Simulation summary

An O atom (bonded to 1 Ga and 3 Zn; 3.77 Å from the defect) at interstitial H (charge -1; as H on metal; nearest metals In at 1.8 Å, Zn at 2.0 Å, In at 2.2 Å, In at 2.7 Å and Zn at 2.8 Å) in amorphous form of InGaZnO4 was studied in LAK on r²SCAN geometries (remark: such values missed their lab check; a learned potential made the glass; usually not the lowest form at this charge), where its C_Q (e²qQ/h) of ¹⁷O equals -1.49 MHz.